crystal & case & theory & remark & ¹¹B Fermi contact term A_iso [MHz] & axial part b of the boron-11 hyperfine tensor (where A∥ = a + 2b) [MHz] \\
\hline
c-BN & missing boron atom, charge -1, spin 1, about Cs symmetry, nucleus: B with 4 N at 1.52 to 1.59 Å, 1.52 Å from the atom with the most spin, mean of 4 alike & HSE06 & in a test radical the isotropic part was over 25% off the all-electron value & -8.56 & 1.48 \\